LDA run on InPdF₃ (Pm-3m, No. 221) finished: frequency of the highest optical mode at Γ in the computed cell = 512.8 cm⁻¹
GAM run on Sr₂As (I4/mmm, No. 139) finished: frequency of the highest optical mode at Γ in the computed cell = 164.1 cm⁻¹
r2SCAN+D3(BJ)-ATM run on SnO2 (Ibam) finished: frequency of the highest optical mode at Γ in the computed cell = 890.4 cm⁻¹
r2SCAN run on Hg₃ZnSTe₃ (Amm2, No. 38) finished: frequency of the highest optical mode at Γ in the computed cell = 216.8 cm⁻¹
rVV10 run on orthorhombic germanium selenide finished: frequency of the highest optical mode at Γ in the computed cell = 209.2 cm⁻¹
r2SCAN+rVV10 run on tungsten ditelluride (WTe₂) (P-6m2, No. 187) finished: frequency of the highest optical mode at Γ in the computed cell = 246.0 cm⁻¹
PET-MAD-S 1.6 (machine-learned potential) run on TlIn4Br5 (Immm) finished: frequency of the highest optical mode at Γ in the computed cell = 109.1 cm⁻¹
MACE-MPA-0 (machine-learned potential) run on CaPd₂Pb (Immm, No. 71) finished: frequency of the highest optical mode at Γ in the computed cell = 188.1 cm⁻¹
PBEsol run on CsK₃SSe (R3m, No. 160) finished: frequency of the highest optical mode at Γ in the computed cell = 186.1 cm⁻¹, ΔH_mix relative to Cs₄SSe (R-3m) and K₄SSe (R-3m) = 17.54 meV per atom
r2SCAN+D3(BJ) run on HfSeTe (P3m1, No. 156) finished: frequency of the highest optical mode at Γ in the computed cell = 204.9 cm⁻¹
HSE06 run on LiNaAlGaS4 (I-4) finished: frequency of the highest optical mode at Γ in the computed cell = 445.0 cm⁻¹, ΔH_mix relative to LiNaAl₂S₄ (I-4) and LiNaGa₂S₄ (I-4) = 1.558 meV per atom
r2SCAN run on Ru₄Al₉In₃ (P2/m, No. 10) finished: frequency of the highest optical mode at Γ in the computed cell = 408.0 cm⁻¹
LDA run on Pb₃Cl₃I₂Br (R3, No. 146) finished: frequency of the highest optical mode at Γ in the computed cell = 162.5 cm⁻¹, ΔH_mix relative to PbClI (P3m1) and PbClBr (P3m1) = 2.284 meV per atom, orientationally averaged effective hole mass (harmonic average) = 0.726 mₑ, modulus of rigidity (Hill average) = 8.38 GPa, Hill-averaged Young's modulus = 22.27 GPa, ν_VRH = 0.329
PET-OMAD-S (machine-learned potential) run on PtAl (Pnma, No. 62) finished: frequency of the highest optical mode at Γ in the computed cell = 313.1 cm⁻¹
HSE06 run on SrCaTiPtO₆ (I-4, No. 82) finished: frequency of the highest optical mode at Γ in the computed cell = 835.3 cm⁻¹
GFN1-xTB (tight binding) run on W₂Mo₂Se₇S (P1, No. 1) (remark: doubtful: it relaxed to a cell whose proportions differ from the given one's by over 8%) finished: frequency of the highest optical mode at Γ in the computed cell = 369.8 cm⁻¹, ΔH_mix relative to WMoSe₄ (Cm) and WMoS₄ (Cm) = -10.40 meV per atom
rVV10 run on SbS₂ (P2₁, No. 4) finished: frequency of the highest optical mode at Γ in the computed cell = 455.4 cm⁻¹
r2SCAN run on rutile hafnia finished: frequency of the highest optical mode at Γ in the computed cell = 801.1 cm⁻¹
PBEsol run on ZrTiGe2O8 (Immm) finished: frequency of the highest optical mode at Γ in the computed cell = 805.4 cm⁻¹
MACE-MPA-0+D3(BJ) (machine-learned potential) run on La₅Lu₃O₁₂ (Pm, No. 6) finished: frequency of the highest optical mode at Γ in the computed cell = 562.0 cm⁻¹
PBEsol run on RbIF₂ (C2/m, No. 12) finished: frequency of the highest optical mode at Γ in the computed cell = 442.2 cm⁻¹
PET-OMAD-S (machine-learned potential) run on BaAgGe3 (Fmm2) finished: frequency of the highest optical mode at Γ in the computed cell = 194.2 cm⁻¹
LDA run on cadmium selenide (CdSe) (P3₂21, No. 154) finished: frequency of the highest optical mode at Γ in the computed cell = 212.1 cm⁻¹
PBEsol run on PbSn₃S₄ (Cmmm, No. 65) finished: frequency of the highest optical mode at Γ in the computed cell = 235.0 cm⁻¹
SevenNet-l3i5 (machine-learned potential) run on SiGe₃ (I-42d, No. 122) finished: frequency of the highest optical mode at Γ in the computed cell = 342.9 cm⁻¹
rVV10 run on HfZrTiSSe₅ (P1, No. 1) finished: frequency of the highest optical mode at Γ in the computed cell = 289.0 cm⁻¹, ΔH_mix relative to Hf₂ZrSSe₅ (Cm) and ZrTi₂SSe₅ (Cm) = 6.046 meV per atom
r2SCAN+D3(BJ) run on Zr₂IClBr₄ (Pm, No. 6) finished: frequency of the highest optical mode at Γ in the computed cell = 293.5 cm⁻¹, ΔH_mix relative to ZrIBr₂ (Ama2) and ZrClBr₂ (Ama2) = -5.779 meV per atom
MACE-MPA-0 (machine-learned potential) run on Ba₄SnSiO₈ (Pm, No. 6) finished: frequency of the highest optical mode at Γ in the computed cell = 814.1 cm⁻¹
r2SCAN+D3(BJ) run on PdS₂Cl₂ (C2/m, No. 12) (remark: doubtful) finished: frequency of the highest optical mode at Γ in the computed cell = 468.2 cm⁻¹
EAM (force field) run on MoPt5 (P2/m) finished: frequency of the highest optical mode at Γ in the computed cell = 178.4 cm⁻¹
r2SCAN run on Ag₃Co₃Se₅S (Cm, No. 8) finished: frequency of the highest optical mode at Γ in the computed cell = 350.9 cm⁻¹
HSE06 run on Cs₂Sn₂Br₅Cl (Pmc2₁, No. 26) finished: frequency of the highest optical mode at Γ in the computed cell = 183.6 cm⁻¹